Simulation summary

formula; space group; case; functional; remark; work function Φ [eV]
Sn₂Si₃C₂Ge₃ (100); I-4m2, #119; 7.5 Å thick film; vdW-DF3-opt1; doubtful: the cells may differ in a second way, such as a distortion that only some of them made, so their differences needn't come from the stated change; 4.87
LaRhPdSi₂ (100); I-4m2, #119; 4.1 Å thick film; AM05; -; 3.58
SrPd₂In (10-10); P6₃/mmc, #194; 11.9 Å thick film; MS1; -; 3.34
Ti₄CP₂N (11-20); P-3m1, #164; 6.3 Å thick film; DFT (PBEsol); -; 4.07
Ba₂CaCu₂ZnO₆ (101); P4/mmm, #123; 3.7 Å thick film; WC; -; 3.69
MgScPd₄Sn₂ (11-20); R-3m, #166; 11.4 Å thick film; HSE06 hybrid DFT; -; 4.13
Zr₅Ti₄Ir₄ (101); I4/m, #87; 7.9 Å thick film; MS1; -; 3.56
W₂Mo₂Co (010); Cm, #8; 4.7 Å thick film; HISS; -; 3.74